amorphous In-Ga oxide (In:Ga = 2:1), In atom (bonded to 5 O at 2.06 to 2.24 Å) (the higher in coupling of 2 such), defect-free, quenched sample 4 by DFT-r2SCAN (remark: such values missed their lab check, which had only other elements; a learned potential made the glass) → ¹¹⁵In NQCC (C_Q) 333 MHz, EFG tensor asymmetry 0.65
non-crystalline In–Ga–Zn oxide with [In]:[Ga]:[Zn] = 2:1:3, In atom (bonded to 6 O; to 5 O without the defect; 3.06 Å from the defect) at an O vacancy (charge +2; the missing O was bonded to 2 In and 1 Zn; nearest metals Zn at 2.4 Å, Zn at 2.6 Å, In at 2.7 Å, In at 3.0 Å and In at 3.1 Å) by LAK on r2SCAN geometries (remark: such values missed their lab check, which had only other elements; a learned potential made the glass) → ¹¹⁵In NQCC (C_Q) 374 MHz
non-crystalline In-Ga oxide of metal composition In:Ga = 1:5, In atom (bonded to 4 O; to 5 O without the defect; 3.83 Å from the defect) at an O vacancy holding one H (charge +1; as H on metal; the missing O was bonded to 3 Ga; nearest metals Ga at 1.9 Å, Ga at 2.1 Å, Ga at 2.4 Å, Ga at 3.4 Å and Ga at 3.6 Å) by HSE06 on r2SCAN geometries (remark: such values missed their lab check, which had only other elements; a learned potential made the glass; includes a lasting rearrangement of the glass; the sign means little, as η is near 1) → ¹¹⁵In NQCC (C_Q) -352 MHz
amorphous In-Ga oxide (In:Ga = 1:1), In atom (bonded to 5 O at 2.03 to 2.32 Å) (the lower in coupling of 2 such), defect-free, quenched sample 7 by HSE06 on r2SCAN geometries (remark: such values missed their lab check, which had only other elements; a learned potential made the glass) → ¹¹⁵In NQCC (C_Q) -137 MHz
amorphous InGaZnO4, In atom (bonded to 6 O; 3.39 Å from the defect) at interstitial H (charge +1; as a hydroxyl; nearest metals Ga at 2.3 Å, In at 2.5 Å, Zn at 2.5 Å, In at 2.8 Å and In at 3.4 Å) by LAK on r2SCAN geometries (remark: such values missed their lab check, which had only other elements; a learned potential made the glass; includes a lasting rearrangement of the glass) → ¹¹⁵In NQCC (C_Q) -234 MHz
amorphous In-Ga-Zn oxide (In:Ga:Zn = 5:1:6), In atom (bonded to 5 O at 2.01 to 2.22 Å), defect-free, quenched sample 5 by HSE06 on r2SCAN geometries (remark: such values missed their lab check, which had only other elements; a learned potential made the glass) → ¹¹⁵In NQCC (C_Q) 224 MHz
amorphous In-Zn oxide (In:Zn = 1:3), In atom (bonded to 5 O; 3.84 Å from the defect) at an O vacancy holding one H (charge -1; as H on metal; the missing O was bonded to 2 In and 2 Zn; nearest metals Zn at 1.9 Å, In at 1.9 Å, Zn at 2.1 Å, In at 2.4 Å and Zn at 2.7 Å) by LAK on r2SCAN geometries (remark: such values missed their lab check, which had only other elements; a learned potential made the glass; it may ionize in a larger cell; metals trap two of the electrons, and in HSE06 such forms are almost never as stable as charge +1) → ¹¹⁵In NQCC (C_Q) 202 MHz
non-crystalline In–Ga–Zn oxide with [In]:[Ga]:[Zn] = 3:2:1, In atom (bonded to 7 O; to 6 O without the defect; 1.92 Å from the defect) at an O vacancy with one H 6.8 Å away (charge +1; as H on metal; the missing O was bonded to 2 In, 1 Ga and 1 Zn; the metals nearest to the vacant site are Zn at 1.9 Å, In at 1.9 Å, Ga at 2.3 Å, In at 2.5 Å and In at 3.4 Å) by DFT-r2SCAN (remark: such values missed their lab check, which had only other elements; a learned potential made the glass; includes a lasting rearrangement of the glass) → ¹¹⁵In NQCC (C_Q) 102 MHz, EFG tensor asymmetry 0.86
amorphous In-Ga-Zn oxide (In:Ga:Zn = 10:1:1), In atom (bonded to 6 O; 3.48 Å from the defect) at an O vacancy holding one H (charge +1; as H on metal; the missing O was bonded to 2 Ga and 1 Zn; nearest metals Ga at 1.8 Å, Zn at 1.9 Å, Ga at 2.8 Å, Ga at 3.2 Å and In at 3.5 Å) by HSE06 on r2SCAN geometries (remark: such values missed their lab check, which had only other elements; a learned potential made the glass) → ¹¹⁵In NQCC (C_Q) -292 MHz
non-crystalline In-Zn oxide of metal composition In:Zn = 5:1, In atom (bonded to 5 O; 3.51 Å from the defect) at an O vacancy holding two H (charge 0; as two H on metals; the missing O was bonded to 2 In and 1 Zn; nearest metals Zn at 2.0 Å, In at 2.2 Å, In at 2.5 Å, Zn at 2.7 Å and In at 3.5 Å) by HSE06 on r2SCAN geometries (remark: such values missed their lab check, which had only other elements; a learned potential made the glass; includes a lasting rearrangement of the glass) → ¹¹⁵In NQCC (C_Q) -188 MHz
non-crystalline In-Zn oxide of metal composition In:Zn = 1:1, In atom (bonded to 5 O and 1 H; to 5 O without the defect; 2.02 Å from the defect) at interstitial H (charge -1; as H on metal; nearest metals Zn at 1.6 Å, In at 2.0 Å, Zn at 2.4 Å, Zn at 2.7 Å and Zn at 3.1 Å) by LAK on r2SCAN geometries (remark: such values missed their lab check, which had only other elements; a learned potential made the glass; usually not the lowest form at this charge; includes a lasting rearrangement of the glass) → ¹¹⁵In NQCC (C_Q) 241 MHz
non-crystalline In2O3, In atom (bonded to 5 O; 2.83 Å from the defect) at interstitial H (charge -1; as a hydroxyl; nearest metals In at 2.5 Å, In at 2.6 Å, In at 2.8 Å, In at 2.9 Å and In at 3.0 Å) by HSE06 on r2SCAN geometries (remark: such values missed their lab check, which had only other elements; a learned potential made the glass; it may ionize in a larger cell; metals trap two of the electrons, and in HSE06 such forms are almost never as stable as charge +1; includes a lasting rearrangement of the glass) → ¹¹⁵In NQCC (C_Q) -282 MHz
non-crystalline In–Ga–Zn oxide with [In]:[Ga]:[Zn] = 2:1:1, In atom (bonded to 5 O; 3.80 Å from the defect) at an O vacancy holding one H (charge -1; as H on metal; the missing O was bonded to 2 In and 1 Ga; nearest metals In at 2.0 Å, In at 2.1 Å, Ga at 2.1 Å, Zn at 2.7 Å and Zn at 3.2 Å) by LAK on r2SCAN geometries (remark: such values missed their lab check, which had only other elements; a learned potential made the glass; it may ionize in a larger cell; metals trap two of the electrons, and in HSE06 such forms are almost never as stable as charge +1; the sign means little, as η is near 1) → ¹¹⁵In NQCC (C_Q) -297 MHz
non-crystalline In–Ga–Zn oxide with [In]:[Ga]:[Zn] = 4:1:1, In atom (bonded to 6 O at 2.12 to 2.31 Å), defect-free, quenched sample 6 by HSE06 on r2SCAN geometries (remark: such values missed their lab check, which had only other elements; a learned potential made the glass) → ¹¹⁵In NQCC (C_Q) 147 MHz
non-crystalline In-Zn oxide of metal composition In:Zn = 2:1, In atom (bonded to 5 O; 3.58 Å from the defect) at an O vacancy holding one H (charge +1; as H on metal; the missing O was bonded to 3 In; nearest metals In at 2.0 Å, In at 2.3 Å, In at 3.4 Å, In at 3.6 Å and In at 3.8 Å) by LAK on r2SCAN geometries (remark: such values missed their lab check, which had only other elements; a learned potential made the glass) → ¹¹⁵In NQCC (C_Q) -162 MHz
non-crystalline In-Ga oxide of metal composition In:Ga = 3:1, In atom (bonded to 5 O at 2.07 to 2.18 Å), defect-free, quenched sample 8 by DFT-r2SCAN (remark: such values missed their lab check, which had only other elements; a learned potential made the glass) → ¹¹⁵In NQCC (C_Q) -187 MHz, EFG tensor asymmetry 0.30
non-crystalline In–Ga–Zn oxide with [In]:[Ga]:[Zn] = 2:3:1, In atom (bonded to 6 O; 3.89 Å from the defect) at an O vacancy holding one H (charge +1; as H on metal; the missing O was bonded to 1 In, 1 Ga and 2 Zn; nearest metals Zn at 1.9 Å, Zn at 2.0 Å, Ga at 2.1 Å, In at 2.4 Å and In at 3.3 Å) by DFT-r2SCAN (remark: such values missed their lab check, which had only other elements; a learned potential made the glass) → ¹¹⁵In NQCC (C_Q) 232 MHz, EFG tensor asymmetry 0.44
non-crystalline In-Ga oxide of metal composition In:Ga = 1:2, In atom (bonded to 6 O; 3.75 Å from the defect) at interstitial H (charge -1; as H on metal; nearest metals Ga at 1.7 Å, In at 1.9 Å, Ga at 3.1 Å, Ga at 3.2 Å and In at 3.2 Å) by DFT-r2SCAN (remark: such values missed their lab check, which had only other elements; a learned potential made the glass; usually not the lowest form at this charge; includes a lasting rearrangement of the glass) → ¹¹⁵In NQCC (C_Q) 209 MHz, EFG tensor asymmetry 0.49
non-crystalline In–Ga–Zn oxide with [In]:[Ga]:[Zn] = 1:2:1, In atom (bonded to 6 O at 2.14 to 2.29 Å), defect-free, quenched sample 7 by DFT-r2SCAN (remark: such values missed their lab check, which had only other elements; a learned potential made the glass) → ¹¹⁵In NQCC (C_Q) -142 MHz, EFG tensor asymmetry 0.57
amorphous In-Ga-Zn oxide (In:Ga:Zn = 5:1:3), In atom (bonded to 5 O at 2.06 to 2.49 Å), defect-free, quenched sample 6 by HSE06 on r2SCAN geometries (remark: such values missed their lab check, which had only other elements; a learned potential made the glass) → ¹¹⁵In NQCC (C_Q) -156 MHz
amorphous In-Ga-Zn oxide (In:Ga:Zn = 3:1:1), In atom (bonded to 6 O; 3.38 Å from the defect) at interstitial H (charge -1; as a hydroxyl; nearest metals In at 2.6 Å, Zn at 2.8 Å, In at 2.8 Å, In at 2.9 Å and In at 3.0 Å) by HSE06 on r2SCAN geometries (remark: such values missed their lab check, which had only other elements; a learned potential made the glass; it may ionize in a larger cell; metals trap two of the electrons, and in HSE06 such forms are almost never as stable as charge +1; includes a lasting rearrangement of the glass) → ¹¹⁵In NQCC (C_Q) -216 MHz
amorphous In-Zn oxide (In:Zn = 1:5), In atom (bonded to 6 O; 3.48 Å from the defect) at an O vacancy holding two H (charge 0; as two H on metals; the missing O was bonded to 4 Zn; nearest metals Zn at 1.7 Å, Zn at 2.0 Å, Zn at 2.1 Å, Zn at 2.6 Å and In at 3.1 Å) by LAK on r2SCAN geometries (remark: such values missed their lab check, which had only other elements; a learned potential made the glass) → ¹¹⁵In NQCC (C_Q) 117 MHz
non-crystalline In–Ga–Zn oxide with [In]:[Ga]:[Zn] = 1:4:1, In atom (bonded to 5 O; 3.61 Å from the defect) at an O vacancy holding one H (charge +1; as H on metal; the missing O was bonded to 2 Ga; nearest metals Ga at 1.8 Å, Ga at 2.4 Å, Zn at 2.7 Å, Ga at 2.9 Å and Zn at 3.0 Å) by LAK on r2SCAN geometries (remark: such values missed their lab check, which had only other elements; a learned potential made the glass) → ¹¹⁵In NQCC (C_Q) 135 MHz
non-crystalline In–Ga–Zn oxide with [In]:[Ga]:[Zn] = 1:3:6, In atom (bonded to 5 O; 2.75 Å from the defect) at an O vacancy with one H 2.4 Å away (charge -1; as H on metal; the missing O was bonded to 2 In, 1 Ga and 1 Zn; the metals nearest to the vacant site are In at 1.7 Å, Ga at 1.9 Å, Zn at 2.3 Å, In at 2.6 Å and Zn at 3.4 Å) by LAK on r2SCAN geometries (remark: such values missed their lab check, which had only other elements; a learned potential made the glass; it may ionize in a larger cell; metals trap two of the electrons, and in HSE06 such forms are almost never as stable as charge +1) → ¹¹⁵In NQCC (C_Q) 203 MHz
amorphous In-Zn oxide (In:Zn = 1:2), In atom (with a share of the trapped electrons; neighbours O at 2.11, 2.17, 2.20 and 2.20 Å; nearest metal Zn at 3.02 Å; 2.08 Å from the defect) at an O vacancy (charge 0; the missing O was bonded to 2 In and 2 Zn; nearest metals Zn at 1.7 Å, In at 2.1 Å, In at 2.1 Å, Zn at 2.7 Å and Zn at 3.3 Å) by DFT-r2SCAN (remark: such values missed their lab check, which had only other elements; a learned potential made the glass; it may ionize in a larger cell) → ¹¹⁵In NQCC (C_Q) 224 MHz, EFG tensor asymmetry 0.76
non-crystalline In–Ga–Zn oxide with [In]:[Ga]:[Zn] = 2:1:2, In atom (bonded to 5 O and 1 H; to 5 O without the defect; 2.00 Å from the defect) at an O vacancy holding two H (charge 0; as two H on metals; the missing O was bonded to 1 In, 1 Ga and 1 Zn; nearest metals Ga at 1.7 Å, Zn at 2.1 Å, In at 2.2 Å, Zn at 3.4 Å and Ga at 3.5 Å) by LAK on r2SCAN geometries (remark: such values missed their lab check, which had only other elements; a learned potential made the glass) → ¹¹⁵In NQCC (C_Q) 157 MHz